Computed values

formula; symmetry; functional; remark; formation energy [eV/atom]
monoclinic Li5CaZn5Sn; Cm; rVV10; doubtful: it includes the strain energy of another functional's geometry; -0.20
tetragonal SrCuGaN; P4/nmm; hybrid DFT (HSE06); doubtful: it includes the strain energy of another functional's geometry; -0.38
Ir2BiO6; P-31m; DFT (r2SCAN); not the ground state; -0.94
rhombohedral K3Ag3As2; R-3m; DFT (LDA); -; -0.35
rhombohedral Y3LaO6; R-3; DFT-PBEsol; -; -3.54
post-perovskite CaRuO3; -; DFT (r2SCAN); -; -2.05
tetragonal ZrPt7Ge2; I4/mmm; mBEEF; doubtful: it includes the strain energy of another functional's geometry; -0.79
Ge2Si; Cmc21; DFT (r2SCAN); -; 0.03